Relaxed structures from a DFT study of acetic acid adsorbed on α-cristobalite SiO2(101) with 4.9 Si-H per nm²

They can include metastable forms and reference structures, such as a clean host or a free molecule. Learned potentials proposed many of the starting structures, and made any amorphous part.

A slab (C2H20O58Si32), relaxed in r2SCAN+rVV10 with the first 40 atoms held:
112
Lattice="12.8567 0 0 -2.0524 12.6918 0 0 0 29" pbc="T T F"
H 7.08 2.814 5
H 3.353 5.987 5
H -0.375 9.16 5
H 8.755 12.333 5
H 1.73 0.184 5.474
H 10.859 3.357 5.474
H 7.132 6.53 5.474
H 3.405 9.703 5.474
O 5.86 1.102 6.332
O 2.133 4.275 6.332
O 11.262 7.448 6.332
O 7.535 10.621 6.332
Si 6.589 2.542 6.355
Si 2.862 5.715 6.355
Si -0.866 8.888 6.355
Si 8.264 12.061 6.355
Si 2.254 0.294 6.843
O 9.267 0.518 6.773
Si 11.383 3.467 6.843
O 5.539 3.691 6.773
Si 7.656 6.64 6.843
O 1.812 6.864 6.773
Si 3.929 9.813 6.843
O 10.941 10.037 6.773
O 0 2.816 6.898
O 9.129 5.989 6.898
O 5.402 9.162 6.898
O 1.675 12.335 6.898
Si 5.232 0.017 7.345
O 2.383 1.84 7.29
Si 1.505 3.19 7.345
O 11.512 5.013 7.29
Si 10.634 6.363 7.345
O 7.785 8.186 7.29
Si 6.907 9.536 7.345
O 4.058 11.358 7.29
O 7.806 2.577 7.414
O 4.078 5.75 7.414
O 0.351 8.923 7.414
O 9.48 12.096 7.414
Si 9.104 1.718 7.845
Si 5.375 4.892 7.846
Si 1.65 8.065 7.846
Si 10.778 11.239 7.844
O 10.407 2.673 7.866
O 6.681 5.843 7.866
O 2.953 9.02 7.864
O -0.774 12.191 7.864
O 5.277 0.634 8.837
O 1.524 3.826 8.829
O 10.664 6.984 8.837
O 6.949 10.177 8.829
O 8.894 1.126 9.329
O 5.165 4.311 9.34
O 1.458 7.476 9.335
O 10.572 10.646 9.328
Si 4.703 0.383 10.322
O 0.199 2.124 10.313
Si 0.961 3.55 10.315
O 9.341 5.285 10.331
Si 10.099 6.715 10.323
O 5.611 8.45 10.252
Si 6.364 9.882 10.301
O 1.862 11.662 10.334
O 3.704 1.586 10.706
O -0.065 4.721 10.737
O 9.059 7.882 10.726
O 5.319 11.04 10.72
Si 9.494 1.277 10.821
Si 5.766 4.481 10.829
Si 2.043 7.646 10.832
Si -1.693 10.81 10.822
O 10.963 0.616 10.905
O 7.225 3.8 10.925
O -0.227 10.138 10.919
O 3.511 6.985 10.955
O 2.186 9.204 11.248
O -1.538 12.364 11.24
Si 12.471 1.016 11.341
O 9.629 2.83 11.252
O 5.916 6.031 11.261
Si 5.034 7.391 11.339
O 5.897 0.385 11.411
O 2.173 3.565 11.374
Si 8.743 4.181 11.353
O 11.298 6.748 11.405
O 7.547 9.894 11.402
Si 1.28 10.543 11.35
O 8.508 0.501 11.835
Si 3.478 2.735 11.833
Si -0.241 5.904 11.838
O 1.046 6.89 11.849
Si 8.878 9.068 11.821
O 10.162 10.054 11.835
Si 5.161 12.224 11.82
O 4.767 3.742 11.878
H 12.516 1.532 12.717
H 8.791 4.694 12.73
H 5.133 7.995 12.672
H 1.326 11.051 12.73
H 3.32 2.129 13.154
H -0.43 5.368 13.187
H 8.709 8.523 13.171
H 4.987 11.672 13.168
H 4.588 4.906 13.481
O 2.39 4.661 14.049
O 4.359 5.725 13.958
H 2.706 7.746 14.207
C 3.049 5.648 14.268
C 2.552 6.912 14.894
H 1.497 6.817 15.13
H 3.127 7.128 15.796

A slab (C2H20O58Si32), relaxed in r2SCAN+rVV10 with the first 40 atoms held:
112
Lattice="12.8567 0 0 -2.0524 12.6918 0 0 0 29" pbc="T T F"
H 7.08 2.814 5
H 3.353 5.987 5
H -0.375 9.16 5
H 8.755 12.333 5
H 1.73 0.184 5.474
H 10.859 3.357 5.474
H 7.132 6.53 5.474
H 3.405 9.703 5.474
O 5.86 1.102 6.332
O 2.133 4.275 6.332
O 11.262 7.448 6.332
O 7.535 10.621 6.332
Si 6.589 2.542 6.355
Si 2.862 5.715 6.355
Si -0.866 8.888 6.355
Si 8.264 12.061 6.355
Si 2.254 0.294 6.843
O 9.267 0.518 6.773
Si 11.383 3.467 6.843
O 5.539 3.691 6.773
Si 7.656 6.64 6.843
O 1.812 6.864 6.773
Si 3.929 9.813 6.843
O 10.941 10.037 6.773
O 0 2.816 6.898
O 9.129 5.989 6.898
O 5.402 9.162 6.898
O 1.675 12.335 6.898
Si 5.232 0.017 7.345
O 2.383 1.84 7.29
Si 1.505 3.19 7.345
O 11.512 5.013 7.29
Si 10.634 6.363 7.345
O 7.785 8.186 7.29
Si 6.907 9.536 7.345
O 4.058 11.358 7.29
O 7.806 2.577 7.414
O 4.078 5.75 7.414
O 0.351 8.923 7.414
O 9.48 12.096 7.414
Si 9.104 1.719 7.844
Si 5.376 4.892 7.844
Si 1.649 8.065 7.844
Si 10.779 11.238 7.845
O 10.408 2.672 7.865
O 6.681 5.846 7.865
O 2.953 9.018 7.865
O -0.775 12.194 7.864
O 5.265 0.646 8.834
O 1.534 3.814 8.837
O 10.668 6.987 8.836
O 6.936 10.161 8.836
O 8.895 1.128 9.329
O 5.17 4.3 9.329
O 1.443 7.47 9.328
O 10.589 10.64 9.33
Si 4.685 0.374 10.313
O 0.191 2.131 10.329
Si 0.962 3.553 10.321
O 9.34 5.293 10.326
Si 10.09 6.725 10.318
O 5.603 8.465 10.319
Si 6.361 9.893 10.319
O 1.868 11.641 10.3
O 3.65 1.545 10.717
O -0.069 4.729 10.721
O 9.052 7.894 10.711
O 5.325 11.062 10.721
Si 9.487 1.287 10.823
Si 5.769 4.46 10.822
Si 2.045 7.637 10.818
Si -1.681 10.806 10.828
O 10.953 0.615 10.913
O 7.235 3.791 10.91
O 3.506 6.958 10.913
O -0.216 10.138 10.947
O 9.644 2.841 11.244
O 5.917 6.014 11.242
O 2.199 9.192 11.23
O -1.542 12.366 11.23
Si 12.463 1.01 11.339
Si 8.745 4.184 11.347
Si 5.017 7.356 11.345
Si 1.305 10.538 11.348
O 5.876 0.391 11.406
O 2.158 3.572 11.408
O 11.289 6.757 11.406
O 7.558 9.918 11.405
O 8.489 0.531 11.837
Si 3.481 2.727 11.819
O 4.773 3.699 11.837
Si -0.246 5.912 11.819
O 1.042 6.891 11.841
Si 8.874 9.069 11.823
O 10.17 10.043 11.832
Si 5.148 12.244 11.823
H 12.513 1.509 12.724
H 8.791 4.698 12.724
H 5.062 7.872 12.721
H 1.396 11.058 12.717
H 3.304 2.174 13.166
H -0.422 5.363 13.168
H 8.707 8.504 13.162
H 4.974 11.693 13.17
H -0.763 8.727 13.307
O -0.99 11.223 14.19
H -1.578 11.977 14.345
C -0.869 8.879 14.383
C 11.195 10.125 14.618
H 11.477 8.029 14.826
H 0.135 8.982 14.797
O 10.097 10.192 15.106

A slab (C2H20O58Si32), relaxed in r2SCAN+rVV10 with the first 40 atoms held:
112
Lattice="12.8567 0 0 -2.0524 12.6918 0 0 0 29" pbc="T T F"
H 7.08 2.814 5
H 3.353 5.987 5
H -0.375 9.16 5
H 8.755 12.333 5
H 1.73 0.184 5.474
H 10.859 3.357 5.474
H 7.132 6.53 5.474
H 3.405 9.703 5.474
O 5.86 1.102 6.332
O 2.133 4.275 6.332
O 11.262 7.448 6.332
O 7.535 10.621 6.332
Si 6.589 2.542 6.355
Si 2.862 5.715 6.355
Si -0.866 8.888 6.355
Si 8.264 12.061 6.355
Si 2.254 0.294 6.843
O 9.267 0.518 6.773
Si 11.383 3.467 6.843
O 5.539 3.691 6.773
Si 7.656 6.64 6.843
O 1.812 6.864 6.773
Si 3.929 9.813 6.843
O 10.941 10.037 6.773
O 0 2.816 6.898
O 9.129 5.989 6.898
O 5.402 9.162 6.898
O 1.675 12.335 6.898
Si 5.232 0.017 7.345
O 2.383 1.84 7.29
Si 1.505 3.19 7.345
O 11.512 5.013 7.29
Si 10.634 6.363 7.345
O 7.785 8.186 7.29
Si 6.907 9.536 7.345
O 4.058 11.358 7.29
O 7.806 2.577 7.414
O 4.078 5.75 7.414
O 0.351 8.923 7.414
O 9.48 12.096 7.414
Si 9.104 1.719 7.845
Si 5.376 4.892 7.847
Si 1.649 8.065 7.844
Si 10.778 11.239 7.844
O 10.407 2.674 7.865
O 6.681 5.845 7.865
O 2.954 9.017 7.866
O -0.774 12.191 7.864
O 5.274 0.641 8.834
O 1.532 3.822 8.83
O 10.666 6.988 8.836
O 6.948 10.173 8.831
O 8.899 1.126 9.33
O 5.169 4.31 9.337
O 1.443 7.474 9.334
O 10.575 10.644 9.329
Si 4.702 0.381 10.32
O 0.203 2.127 10.32
Si 0.98 3.545 10.32
O 9.369 5.284 10.343
Si 10.113 6.719 10.326
O 5.634 8.448 10.279
Si 6.377 9.885 10.31
O 1.883 11.648 10.319
O 3.683 1.559 10.72
O -0.042 4.727 10.734
O 9.071 7.879 10.739
O 5.329 11.038 10.729
Si 9.502 1.275 10.822
Si 5.771 4.457 10.83
Si 2.059 7.647 10.815
Si -1.68 10.809 10.819
O 10.97 0.611 10.903
O 7.244 3.798 10.902
O 3.522 6.978 10.91
O -0.214 10.137 10.909
O 2.197 9.199 11.241
O -1.528 12.364 11.236
Si 12.478 1.013 11.342
O 9.644 2.828 11.255
O 5.919 6.011 11.266
Si 5.039 7.369 11.331
Si 1.294 10.541 11.342
O 5.903 0.388 11.403
O 2.185 3.56 11.383
Si 8.753 4.176 11.351
O 11.327 6.763 11.394
O 7.57 9.906 11.4
O 8.515 0.502 11.835
Si 3.492 2.725 11.845
Si -0.226 5.904 11.83
Si 8.894 9.073 11.825
O 10.183 10.05 11.838
Si 5.164 12.229 11.823
O 4.791 3.699 11.859
O 1.074 6.89 11.865
H 12.52 1.523 12.72
H 8.787 4.686 12.731
H 5.109 7.923 12.689
H 1.339 11.051 12.721
H 3.321 2.123 13.166
H -0.414 5.378 13.184
H 8.717 8.534 13.178
H 4.987 11.684 13.172
H 2.056 6.869 13.607
O 2.565 4.69 14.025
O 2.878 6.906 14.13
H 5.36 5.664 14.182
C 3.255 5.629 14.341
C 4.611 5.537 14.968
H 4.742 4.557 15.416
H 4.761 6.329 15.698

A slab (C2H20O58Si32), relaxed in r2SCAN+rVV10 with the first 40 atoms held:
112
Lattice="12.8567 0 0 -2.0524 12.6918 0 0 0 29" pbc="T T F"
H 7.08 2.814 5
H 3.353 5.987 5
H -0.375 9.16 5
H 8.755 12.333 5
H 1.73 0.184 5.474
H 10.859 3.357 5.474
H 7.132 6.53 5.474
H 3.405 9.703 5.474
O 5.86 1.102 6.332
O 2.133 4.275 6.332
O 11.262 7.448 6.332
O 7.535 10.621 6.332
Si 6.589 2.542 6.355
Si 2.862 5.715 6.355
Si -0.866 8.888 6.355
Si 8.264 12.061 6.355
Si 2.254 0.294 6.843
O 9.267 0.518 6.773
Si 11.383 3.467 6.843
O 5.539 3.691 6.773
Si 7.656 6.64 6.843
O 1.812 6.864 6.773
Si 3.929 9.813 6.843
O 10.941 10.037 6.773
O 0 2.816 6.898
O 9.129 5.989 6.898
O 5.402 9.162 6.898
O 1.675 12.335 6.898
Si 5.232 0.017 7.345
O 2.383 1.84 7.29
Si 1.505 3.19 7.345
O 11.512 5.013 7.29
Si 10.634 6.363 7.345
O 7.785 8.186 7.29
Si 6.907 9.536 7.345
O 4.058 11.358 7.29
O 7.806 2.577 7.414
O 4.078 5.75 7.414
O 0.351 8.923 7.414
O 9.48 12.096 7.414
Si 9.104 1.718 7.845
Si 5.376 4.892 7.844
Si 1.648 8.064 7.841
Si 10.778 11.238 7.846
O 10.408 2.673 7.865
O 6.681 5.846 7.866
O 2.953 9.017 7.866
O -0.775 12.193 7.864
O 5.27 0.645 8.834
O 1.541 3.816 8.836
O 10.666 6.991 8.835
O 6.943 10.172 8.83
O 8.902 1.128 9.332
O 5.174 4.298 9.33
O 1.436 7.455 9.32
O 10.58 10.645 9.332
Si 4.71 0.377 10.322
O 0.232 2.121 10.339
Si 0.986 3.549 10.325
Si 10.126 6.728 10.331
O 5.647 8.463 10.303
Si 6.386 9.899 10.319
O 1.893 11.647 10.326
O 9.39 5.29 10.357
O 3.678 1.551 10.729
O -0.048 4.718 10.737
O 5.34 11.057 10.727
Si 9.51 1.278 10.822
Si 5.79 4.463 10.814
Si 2.074 7.631 10.792
O 9.08 7.881 10.751
Si -1.667 10.802 10.821
O 10.98 0.615 10.895
O 7.259 3.801 10.89
O 3.537 6.95 10.86
O -0.2 10.133 10.902
O 5.931 6.014 11.238
O 2.214 9.185 11.192
O -1.518 12.357 11.241
Si 12.487 1.004 11.347
O 9.658 2.83 11.253
Si 5.04 7.363 11.31
Si 1.312 10.521 11.337
O 5.912 0.402 11.402
O 2.193 3.587 11.403
Si 8.766 4.177 11.354
O 11.352 6.78 11.387
O 7.597 9.936 11.386
O 8.523 0.513 11.841
Si 3.508 2.735 11.824
O 4.803 3.707 11.846
Si -0.207 5.914 11.822
O 1.119 6.854 11.849
Si 8.9 9.082 11.831
O 10.202 10.043 11.846
Si 5.171 12.238 11.828
H 12.519 1.509 12.727
H 8.788 4.677 12.737
H 1.365 11.009 12.722
O 5.075 7.987 12.802
H 3.326 2.193 13.175
H -0.394 5.383 13.176
H 8.709 8.55 13.184
H 4.989 11.697 13.177
H 2.701 6.947 13.491
H 4.78 6.231 13.842
C 4.566 7.303 13.959
O 3.191 7.514 14.098
H 6.332 7.765 15.074
C 5.253 7.877 15.167
H 5.01 8.938 15.238
H 4.911 7.371 16.068

A slab (C2H20O58Si32), relaxed in r2SCAN+rVV10 with the first 40 atoms held:
112
Lattice="12.8567 0 0 -2.0524 12.6918 0 0 0 29" pbc="T T F"
H 7.08 2.814 5
H 3.353 5.987 5
H -0.375 9.16 5
H 8.755 12.333 5
H 1.73 0.184 5.474
H 10.859 3.357 5.474
H 7.132 6.53 5.474
H 3.405 9.703 5.474
O 5.86 1.102 6.332
O 2.133 4.275 6.332
O 11.262 7.448 6.332
O 7.535 10.621 6.332
Si 6.589 2.542 6.355
Si 2.862 5.715 6.355
Si -0.866 8.888 6.355
Si 8.264 12.061 6.355
Si 2.254 0.294 6.843
O 9.267 0.518 6.773
Si 11.383 3.467 6.843
O 5.539 3.691 6.773
Si 7.656 6.64 6.843
O 1.812 6.864 6.773
Si 3.929 9.813 6.843
O 10.941 10.037 6.773
O 0 2.816 6.898
O 9.129 5.989 6.898
O 5.402 9.162 6.898
O 1.675 12.335 6.898
Si 5.232 0.017 7.345
O 2.383 1.84 7.29
Si 1.505 3.19 7.345
O 11.512 5.013 7.29
Si 10.634 6.363 7.345
O 7.785 8.186 7.29
Si 6.907 9.536 7.345
O 4.058 11.358 7.29
O 7.806 2.577 7.414
O 4.078 5.75 7.414
O 0.351 8.923 7.414
O 9.48 12.096 7.414
Si 9.104 1.719 7.845
Si 5.376 4.892 7.846
Si 1.646 8.065 7.839
Si 10.778 11.237 7.846
O 10.408 2.674 7.865
O 6.681 5.846 7.865
O 2.953 9.015 7.867
O -0.774 12.192 7.865
O 5.27 0.648 8.834
O 1.547 3.816 8.835
O 10.673 6.993 8.834
O 6.944 10.163 8.834
O 8.908 1.125 9.332
O 5.179 4.298 9.331
O 1.408 7.468 9.32
O 10.583 10.642 9.333
Si 4.732 0.346 10.324
O 0.281 2.096 10.343
Si 1.027 3.527 10.333
Si 10.176 6.714 10.341
O 5.729 8.41 10.336
Si 6.422 9.864 10.332
O 1.954 11.594 10.306
O 9.473 5.262 10.379
O 3.575 6.957 10.729
Si 9.535 1.255 10.816
O 3.67 1.476 10.768
O 7.306 3.801 10.835
Si 5.818 4.428 10.811
O -0.017 4.68 10.77
Si 2.104 7.607 10.766
O 9.117 7.844 10.788
Si -1.642 10.785 10.814
O 5.357 10.999 10.76
O 11.01 0.6 10.866
O -0.172 10.12 10.866
O 2.227 9.147 11.236
Si 12.511 0.984 11.341
O 9.68 2.8 11.271
O 5.936 5.97 11.275
Si 5.046 7.317 11.31
Si 1.336 10.496 11.32
O -1.495 12.335 11.25
O 5.948 0.376 11.388
O 2.251 3.573 11.387
Si 8.799 4.156 11.351
O 11.428 6.789 11.368
O 7.653 9.934 11.377
O 8.562 0.468 11.833
Si 3.543 2.696 11.836
O 4.88 3.599 11.824
Si -0.157 5.898 11.828
Si 8.938 9.067 11.843
Si 5.199 12.209 11.83
O 1.197 6.804 11.85
O 10.253 10.011 11.851
H 12.523 1.489 12.722
H 8.786 4.651 12.736
H 1.369 11.006 12.701
O 4.992 7.987 12.784
H 3.338 2.186 13.195
H -0.362 5.401 13.193
H 8.733 8.559 13.203
H 5.006 11.696 13.19
H 2.849 6.449 13.333
O 3.738 6.192 13.617
C 4.473 7.339 13.951
H 2.815 8.679 14.116
H 5.329 6.975 14.524
C 3.663 8.351 14.723
H 4.271 9.224 14.957
H 3.295 7.908 15.648

A slab (C2H20O58Si32), relaxed in r2SCAN+rVV10 with the first 40 atoms held:
112
Lattice="12.8567 0 0 -2.0524 12.6918 0 0 0 29" pbc="T T F"
H 7.08 2.814 5
H 3.353 5.987 5
H -0.375 9.16 5
H 8.755 12.333 5
H 1.73 0.184 5.474
H 10.859 3.357 5.474
H 7.132 6.53 5.474
H 3.405 9.703 5.474
O 5.86 1.102 6.332
O 2.133 4.275 6.332
O 11.262 7.448 6.332
O 7.535 10.621 6.332
Si 6.589 2.542 6.355
Si 2.862 5.715 6.355
Si -0.866 8.888 6.355
Si 8.264 12.061 6.355
Si 2.254 0.294 6.843
O 9.267 0.518 6.773
Si 11.383 3.467 6.843
O 5.539 3.691 6.773
Si 7.656 6.64 6.843
O 1.812 6.864 6.773
Si 3.929 9.813 6.843
O 10.941 10.037 6.773
O 0 2.816 6.898
O 9.129 5.989 6.898
O 5.402 9.162 6.898
O 1.675 12.335 6.898
Si 5.232 0.017 7.345
O 2.383 1.84 7.29
Si 1.505 3.19 7.345
O 11.512 5.013 7.29
Si 10.634 6.363 7.345
O 7.785 8.186 7.29
Si 6.907 9.536 7.345
O 4.058 11.358 7.29
O 7.806 2.577 7.414
O 4.078 5.75 7.414
O 0.351 8.923 7.414
O 9.48 12.096 7.414
Si 9.104 1.718 7.845
Si 5.375 4.892 7.841
Si 1.649 8.065 7.845
Si 10.778 11.238 7.845
O 10.408 2.673 7.866
O 6.68 5.845 7.867
O 2.953 9.019 7.864
O -0.775 12.193 7.864
O 5.27 0.641 8.837
O 1.54 3.817 8.835
O 10.664 6.988 8.836
O 6.946 10.175 8.828
O 8.9 1.128 9.332
O 5.169 4.29 9.326
O 1.442 7.469 9.326
O 10.579 10.645 9.332
Si 4.717 0.382 10.329
O 0.238 2.115 10.334
Si 0.98 3.55 10.323
O 9.361 5.287 10.336
Si 10.113 6.719 10.327
O 5.63 8.473 10.293
Si 6.383 9.901 10.315
O 1.892 11.656 10.348
O 3.703 1.572 10.732
O -0.06 4.711 10.736
O 9.068 7.877 10.742
O 5.343 11.064 10.724
Si 9.513 1.279 10.82
Si 5.79 4.464 10.803
O 3.543 6.966 10.846
Si 2.072 7.629 10.808
Si -1.668 10.798 10.821
O 10.983 0.617 10.891
O 7.248 3.783 10.896
O -0.2 10.133 10.9
O 9.657 2.833 11.248
O 5.943 6.016 11.222
O 2.214 9.186 11.22
O -1.521 12.352 11.246
Si 12.489 1.003 11.345
Si 8.758 4.174 11.345
Si 5.042 7.364 11.305
Si 1.309 10.52 11.347
O 5.921 0.41 11.407
O 2.188 3.588 11.4
O 11.323 6.754 11.398
O 7.593 9.935 11.385
O 8.531 0.515 11.845
Si 3.505 2.75 11.827
Si -0.216 5.909 11.824
O 1.087 6.866 11.831
Si 8.895 9.077 11.824
O 10.2 10.033 11.841
Si 5.179 12.241 11.828
O 4.791 3.748 11.863
H 12.521 1.512 12.724
H 8.781 4.682 12.725
H 1.347 11.01 12.733
O 5.139 7.966 12.804
H 3.333 2.208 13.179
H -0.399 5.372 13.176
H 8.702 8.542 13.176
H 4.996 11.695 13.176
H 4.559 5.369 13.376
O 4.188 6.109 13.873
C 5.136 7.137 13.976
H 6.144 6.713 14.073
H 3.756 8.373 15.013
C 4.774 8.006 15.149
H 5.454 8.854 15.211
H 4.824 7.429 16.071
